Formula	Space group	Method	Remark	net magnetic moment μ [μB per atom]
NbFeB	P-62m	PBE	-	0.07
GaCr4Se8	F-43m	r2SCAN	-	0.85
FeB-type YCu	-	r2SCAN	-	0.00
Ca2LaGa	I4/mmm	r2SCAN	-	0.00
Cs4Cd2I3Br5	P1	r2SCAN+rVV10	-	0.00
LuSbO3	Pnma	r2SCAN+rVV10	-	0.00
CaBeSbH	P3m1	PBE	-	0.00
Ni4CrCl10	P-1	r2SCAN+U+rVV10	the magnetic order is undecided	0.00
MnFeSe2	Pccm	r2SCAN+rVV10	-	0.00
U4As3	I-43d	PBE	-	1.53
Ba6Ni5O16	Cm	r2SCAN+U	the magnetic order is undecided	0.15
Sc3AsS3	Pc	r2SCAN	-	0.00
NpCu2Ge2	I4/mmm	r2SCAN	-	0.00
YRh3C	Pm-3m	PBE	-	0.00
ordered Ga0.5Al0.5P	P-4m2	r2SCAN+rVV10	-	0.00
SrMgS2	P63mc	r2SCAN+rVV10	-	0.00
GdRhC6	P6/mmm	r2SCAN	the magnetic order is undecided	0.88
Cs2Ni3Se4	Fmmm	PBE	-	0.00
Ba2CaCl6	P21/c	r2SCAN+rVV10	-	0.00
K2ReH6	Fm-3m	PBE	-	0.00
Tl2Cd2Te3	Imm2	r2SCAN	-	0.00
TlBa2NbO6	P4mm	HSE06	-	0.00
CaPoF6	Pmn21	HSE06	-	0.00
Fe4Ir4B	P4/mmm	r2SCAN	-	0.00